Q: What does PBEsol give for a neutral W vacancy (8-fold site) in NbW3 (Cmmm) (36-atom cell, W-rich)?
A: The E_form is 4.1 eV.

Task: estimate the PBE result for a neutral N-on-As antisite (site 2 of 2) in In3NAs2 (P3m1) (24-atom cell, from the pure elements) (remark: doubtful: it includes the strain energy of another functional's geometry).
Answer: E_form 0.1 eV

Task: estimate the rSCAN result for the thortveitite-type indium disilicate(110) surface (15.7 Å film).
Answer: electron affinity (EA) 4.9 eV

Task: estimate the PBE result for the rutile vanadium dioxide(100) surface (P4₂/mnm) (9.2 Å film).
Answer: γ_surf 0.5 J/m^2

Q: What does MACE-MPA-0 (machine-learned potential) give for a neutral Mg-on-In antisite in MgCdIn4O8 (F-43m) (28-atom cell, from the pure elements)?
A: The E_form is -1.3 eV.

Q: What does r2SCAN give for the (110) surface of NiSiAs (F-43m) (3.9 Å film)?
A: The DOS near E_F (about ±0.2 eV) is 0.666 states/eV per atom.

Task: estimate the r2SCAN+D3(BJ) result for an ultrathin sheet of S₂Se₂TaZr (Pm) (3 layers).
Answer: cleavage energy E_cl 0.4 J/m^2

Task: estimate the RPBE result for the zirconium titanium palladium silicide Zr₂TiPdSi₄ (Pm).
Answer: DOS near E_F (about ±0.4 eV) 0.553 states/eV per atom

Q: What does PBE give for a film with its surfaces parallel to the (101̄1) planes of dititanium oxide (about 11 Å thick, with Co for the outermost Ti)?
A: The average distance from each atom to its closest neighbor is 2.056 angstrom, the separation of the outermost nuclei along the surface normal is 9.685 angstrom and the distance from a substituent to the closest unsubstituted atom of the slab is 2.170 angstrom.

Q: What does PBEsol give for Ge₂Si₃Sn (Imm2)?
A: The formation enthalpy is 0.1 eV per atom.

Q: What does SevenNet-0 (machine-learned potential) give for Ge2SnN4 (Cc)?
A: The bulk elastic modulus is 136 GPa.

Task: estimate the revPBE+D3(BJ) result for Ga2NAs (P-4m2).
Answer: V/N 17 Å³ per atom

Q: What does PBEsol give for the (10-10) surface of NaSrP (P-62m) (20.0 Å film)?
A: The electron affinity (EA) is 2.1 eV.

Task: estimate the PBEsol result for a (100) slab of sodium aluminum silicide NaAlSi (P4/nmm) (16.4 Å film).
Answer: γ_surf 0.7 J/m^2

Task: estimate the PBE result for a neutral H interstitial in Au (Im-3m) (32-atom cell).
Answer: DOS near E_F (about ±0.4 eV) 0.282 states/eV per atom

Q: What does PBE give for the zirconium niobium carbide Zr₃NbC₄ (R3̄m)?
A: The DOS near E_F (about ±0.4 eV) is 0.240 states/eV per atom.